Computed values

When Ni₃MnFe (Cmcm) (pressurized to 10 GPa) is calculated with TM, the density of states N(E) averaged over approximately EF ± 0.2 eV is 0.665 states/eV per atom, the spin polarization near the Fermi level is -59.28 % and the largest atomic spin magnetic moment is 3.355 μ_B.
When GaAlPd₂Mg₆ (Pmm2) (uniaxial strain ε = -1% along [010]) is calculated with vdW-DF-cx, the density of states N(E) averaged over approximately EF ± 0.2 eV is 0.372 states/eV per atom.
We ran optB88-vdW on BiCoY₆Sb (P6̄) (remark: doubtful: the average over energy may be far from the value at the Fermi level itself, and can even change the other way) and found that its density of states N(E) averaged over approximately EF ± 0.2 eV is 1.299 states/eV per atom.
When SnCa₂Ba (Cmcm) (+1.6% equibiaxial strain in (001)) is calculated with AM05, the density of states N(E) averaged over approximately EF ± 0.2 eV is 0.525 states/eV per atom, the strain energy per atom is 2.100 meV/atom and the mean biaxial stress (tension positive) is 0.592 GPa.
We ran WC on NiW₃Ta₂ (C2) (pressurized to 8 GPa) and found that its density of states N(E) averaged over approximately EF ± 0.2 eV is 0.882 states/eV per atom.
When ZnFe₈ (I4/mmm) is calculated with r²SCAN, the density of states N(E) averaged over approximately EF ± 0.2 eV is 0.618 states/eV per atom, the spin polarization near the Fermi level is -54.87 % and the largest atomic spin magnetic moment is 2.729 μ_B.
When CuRuW (I4mm) (-2% equibiaxial strain in (110)) is calculated with r2SCAN+rVV10, the density of states N(E) averaged over approximately EF ± 0.2 eV is 0.913 states/eV per atom and the mean Fermi speed is 2.297 10⁵ m/s.
When RuCoLaBaO₆ (I4̄) is calculated with GGA-PBEsol, the density of states N(E) averaged over approximately EF ± 0.2 eV is 0.566 states/eV per atom, the spin polarization near the Fermi level is -37.88 % and the largest atomic spin magnetic moment is 2.628 μ_B.
We ran r²SCAN on Ba₃Ge₄ (Immm) (pressurized to 4.5 GPa) and found that its density of states N(E) averaged over approximately EF ± 0.2 eV is 0.426 states/eV per atom.
We ran OFR2 on rutile ruthenia (+2.25% shear deformation between [100] and [001]) and found that its density of states N(E) averaged over approximately EF ± 0.2 eV is 0.555 states/eV per atom, its strain energy per atom is 1.852 meV/atom and its stress in shear is 2.559 GPa.
When GeMo₂C₂Sn (I4̄m2) is calculated with r²SCAN, the density of states N(E) averaged over approximately EF ± 0.2 eV is 0.651 states/eV per atom.
When HfRh5 (Cmmm) is calculated with r2SCAN-L, the density of states N(E) averaged over approximately EF ± 0.2 eV is 1.149 states/eV per atom.
When Ni₄ZrSb (F4̄3m) is calculated with GGA-PBEsol, the density of states N(E) averaged over approximately EF ± 0.2 eV is 0.632 states/eV per atom, the spin polarization near the Fermi level is -31.80 % and the largest atomic spin magnetic moment is 0.255 μ_B.
When TiSc₂Mg₂ (I4/mmm) (+0.75% shear deformation between [001] and [110]) is calculated with GGA-PBEsol, the density of states N(E) averaged over approximately EF ± 0.2 eV is 0.870 states/eV per atom, the strain energy per atom is 0.221 meV/atom and the stress in shear is 0.447 GPa.
When Sc₂SeTe₂ (R3̄m) is calculated with LDA, the density of states N(E) averaged over approximately EF ± 0.2 eV is 0.142 states/eV per atom.
We ran rVV10 on Hf2ReS3Se3 (Cm) (+0.5% biaxial strain in the (001) plane) and found that its density of states N(E) averaged over approximately EF ± 0.2 eV is 0.241 states/eV per atom, its strain energy per atom is 0.317 meV/atom and its mean biaxial stress (tension positive) is 0.475 GPa.